Calculated properties

GaAl6Sb7 (P63); r²SCAN; net moment 0.00 μB/atom
Sc2O (P42/mnm); r²SCAN; net moment 0.00 μB/atom
TaAs4 (C2/c); r²SCAN+rVV10; net moment 0.00 μB/atom
La3Cu3BiSb3 (R3c); HSE; net moment 0.00 μB/atom
Pt5Te6 (P-31c); r²SCAN+D4; net moment 0.00 μB/atom
K6NaCaSc(CN2)6 (R3m); r²SCAN; net moment 0.00 μB/atom
Ba5Tl3 (P63/mcm); r²SCAN; net moment 0.00 μB/atom
BiTe (R3m); r²SCAN+rVV10; net moment 0.00 μB/atom
osmium disulfide (Pnnm); r²SCAN; net moment 0.00 μB/atom
Pr3HfSb5 (P63/mcm); r²SCAN (remark: 4f moments left out); net moment 0.00 μB/atom
Li2Rh (I4/mcm); r²SCAN; net moment 0.00 μB/atom
ordered TlIn0.5Ga0.5Te2 (I-42m); r²SCAN+rVV10; net moment 0.00 μB/atom
Ag2Pb2Te2Se (R-3m); r²SCAN+rVV10; net moment 0.00 μB/atom
TiMnFeBe (F-43m); r²SCAN; net moment 0.75 μB/atom
Cu3AgP8 (P21/c); r²SCAN; net moment 0.00 μB/atom
LaRu3B2 (P6/mmm); r²SCAN; net moment 0.00 μB/atom
LaSiO (P-3m1); r²SCAN; net moment 0.00 μB/atom
zinc thioaluminate (I-4); r²SCAN; net moment 0.00 μB/atom
Ba2Ge (P-62m); r²SCAN; net moment 0.00 μB/atom
YZrTaO6 (P312); PBE0; net moment 0.00 μB/atom
InSi2P (P21); r²SCAN+rVV10; net moment 0.00 μB/atom
Ti2Co (Fd-3m); r²SCAN; net moment 0.00 μB/atom
CsCu2VTe4 (Ama2); r²SCAN+rVV10; net moment 0.00 μB/atom
cadmium gallate (R3m); GGA-PBEsol; net moment 0.00 μB/atom